With DFT-r2SCAN, we obtain for hexagonal Ca1 Mg2 O12 S3 (space group P6_3/m) (remark: doubtful) a directionally averaged hole effective mass (harmonic mean) of 4.663 m_e.

With DFT-PBEsol, we obtain for a neutral Sn interstitial in SnGe (space group F-43m) (32-atom cell) a DOS within ~0.4 eV of E_F of 0.236 states/eV per atom.

With DFT-r2SCAN, we obtain for the (100) surface of W2MoGe2Si4 (space group Fmm2) (6.9 Å film) a γ_surf of 2.2 J m⁻².

With EAM (force field), we obtain for CoNi2Cu (space group Pmm2) a G_VRH of 75.53 GPa, a polycrystalline Young's modulus (Hill) of 197.0 GPa, a Voigt-Reuss-Hill Poisson ratio ν_VRH of 0.304, a longitudinal wave velocity of the polycrystalline aggregate of 5.488 km s⁻¹, a polycrystalline transverse sound velocity of 2.911 km s⁻¹ and a Θ_D (elastic) of 433.3 K.

Calculations on tetragonal Ga3 In1 Te4 (space group I-42m) with DFT-r2SCAN (remark: doubtful: it includes the strain energy of another functional's geometry) yield a heat of formation of -0.2 eV atom⁻¹.

With DFT-r2SCAN, we obtain for the (110) face of α-LiFeO2-type lithium indium oxide (6.1 Å film) a CBM depth below vacuum of 3.6 eV.

With DFT-r2SCAN, we obtain for Ta_Re in hexagonal ReO3 (rhenium trioxide) (space group P6_322) (under +1.5% of biaxial strain in the (0001) plane, 1 in 6) a substitutional energy of -4.1 eV.

Calculations on H_i⁰ in rhombohedral Ga3 Li1 (space group R-3m) (under -1.6% of biaxial strain in the (111) plane, 36-atom cell, Ga-rich) with DFT-PBE yield a ΔE_f of 0.8 eV.

Calculations on Pt3Al (space group I4/mcm) with DFT-PBEsol yield a DOS within ~0.2 eV of E_F of 0.491 states/eV per atom.

With DFT-r2SCAN, we obtain for Vac_Sc⁰ (site 2 of 3) in monoclinic Al1 N6 Sc5 (space group P2/m) (24-atom cell) (remark: doubtful: the moment doesn't fit the electron count, so bands are partly filled on this k-mesh) a theoretical widest band gap in the vicinity of the Fermi level of 0.770 eV and a theoretical highest occupied to lowest unoccupied eigenvalue gap of 0.000 eV.

With DFT-r2SCAN, we obtain for the (100) surface of Tl2CdGeTe4 (space group I-42m) (8.3 Å film) a CBM depth below vacuum of 4.3 eV.

Calculations on Vac_Li⁰ (site 3 of 4) in trigonal Li1 Na1 S2 (space group P3m1) (48-atom cell, from the pure elements) with DFT-PBE yield a ΔE_f of 2.3 eV.